DFT results

Ti₇O₉ (C2/m) by r²SCAN -> D_calc 4.89 g/cm3, energy relative to competing phases 98 meV atom⁻¹, atomisation energy per atom 6.58 eV atom⁻¹, electronic DOS g(E_F) 0.41 per eV per atom
Cr₃O₅HF (Cm) by r²SCAN -> D_calc 4.51 g/cm3, energy relative to competing phases 23 meV atom⁻¹, atomisation energy per atom 5.01 eV atom⁻¹, electronic DOS g(E_F) 0.23 per eV per atom
BaCmF₆ (C2) by r²SCAN (remark: the magnetic order is undecided) -> maximum magnetic moment on an individual atom 5.52 Bohr magnetons, magnetic polarization J 0.57 T
Rb₂GeBr₆ (Fm3̄m) by HSEsol -> magnetic moment per atom 0.00 μB per atom
RuPS (P2₁/c) by r2SCAN+rVV10 -> D_calc 6.09 g/cm3, energy relative to competing phases 88 meV atom⁻¹, atomisation energy per atom 5.14 eV atom⁻¹ [lab value: density 6.04 g/cm³ (arsenopyrite type, 298 K, X-ray density)]
Pt₃Te₂Se₄ (C2/m) by r²SCAN -> D_calc 8.45 g/cm3, energy relative to competing phases 15 meV atom⁻¹
Au₂BaP₄ (C222) by r²SCAN -> D_calc 6.16 g/cm3, atomisation energy per atom 3.73 eV atom⁻¹
LiCu3Br3Cl (R3m) by r2SCAN+rVV10 -> atomic volume 21.7 Å³ per atom
Cu2InS3 (Cc) by r2SCAN+rVV10 -> magnetic moment per atom 0.00 μB per atom
InCo₃C (Pm3̄m) by r²SCAN -> formation energy from the elements 0.10 eV atom⁻¹
Rh₂RuCaSi₂ (Imma) by r²SCAN -> formation energy from the elements -0.83 eV atom⁻¹
TlCrSe2 (R-3m) by r²SCAN -> D_calc 7.29 g/cm3, energy relative to competing phases 8 meV atom⁻¹, atomisation energy per atom 3.37 eV atom⁻¹, electronic DOS g(E_F) 0.11 per eV per atom
NiCaTeO₆ (P312), element: Li by r2SCAN+U -> average Li binding energy at interstitial sites 3.54 eV atom⁻¹, average lithium insertion voltage 3.54 V, relative volume change on filling with lithium 1.7 %, moles of Li atoms taken up per mole of host formula units 1, energy above the convex hull of competing phases when fully loaded with lithium 32 meV atom⁻¹
LiAgPdI6 (C2) by HSE -> calculated smallest direct band-gap energy E_g,dir 0.76 eV
Au₂KRbS₆ (C2) by HSE -> calculated electronic band gap 2.74 eV
Cd₂Ni₂Zr₅Mg₃ (F4̄3m) by r²SCAN -> formation energy from the elements -0.21 eV atom⁻¹
Ti₆O₁₁ (Amm2) by r2SCAN+U -> magnetic moment per atom 0.06 μB per atom
Ca6WMoO12 (R-3) by G₀W₀@r2SCAN -> calculated difference between the direct and fundamental G0W0 band gaps without excitonic effects 0.00 eV
PbTlBrCl₂ (Cmcm) by DD-RSH-CAM with spin-orbit coupling -> calculated excess of the smallest direct bandgap over the fundamental bandgap at the DD-RSH-CAM level 0.30 eV
Mg₂Sm₃N₅S₂ (P4/nmm) by r2SCAN+rVV10 -> formation energy from the elements -1.44 eV atom⁻¹
SrSi₂O₂N₂ (Cmc2₁) by GGA-PBE -> magnetic moment per atom 0.00 μB per atom
BaBOF₃ (Cc) by GGA-PBE -> calculated smallest direct band-gap energy E_g,dir 6.77 eV
AuRb₃Se₂ (Ibam) by GGA-PBE -> formation energy from the elements -0.90 eV atom⁻¹
ScPt2Al (Fm-3m) by GGA-PBE -> D_calc 11.74 g/cm3, energy relative to competing phases 18 meV atom⁻¹, atomisation energy per atom 5.77 eV atom⁻¹, electronic DOS g(E_F) 0.46 per eV per atom
CoTlCs₂F₆ (Fm3̄m) by r2SCAN+U -> D_calc 5.55 g/cm3, energy relative to competing phases 19 meV atom⁻¹
TcNiF₆ (I4/m) by r2SCAN+U -> atomic volume 14.3 Å³ per atom
Pb₂La₆C (Fm3̄m) by r2SCAN+rVV10 -> D_calc 7.75 g/cm3, atomisation energy per atom 4.89 eV atom⁻¹
NiLa₂LiO₅ (Cmcm) by r²SCAN -> atomic volume 12.2 Å³ per atom
Lu₂CsF₇ (Cmmm) by r²SCAN -> atomic volume 16.9 Å³ per atom
Ni₅CaSi₃ (Cmcm), compare: mixture by RPBE -> RPBE band gap 0.00 eV
TaPt3 (Pmmn) by GGA-PBE -> modulus of elasticity in shear 90.9 GPa, E-modulus 244 GPa
Ni₃Zn₄O₈ (I4/mmm) by a study of an altermagnet's splitting in HSE06 (with r2SCAN+U's k-mesh correction) (remark: from a coarse k-mesh) -> average altermagnetic spin splitting (HSE06) 0.036 eV